DFT results

When the Cu_Ru-O_i pair in hexagonal ruthenium (P6_3/mmc) (96-site supercell, 1.80 Å apart, sharing no host neighbours, O beside 3 Ru) is calculated with PBEsol on rescaled r²SCAN geometries (remark: not checked against measurements; the interaction reaches far, so further shells and periodic images may matter), the binding energy (positive if they attract) is 0.537 eV.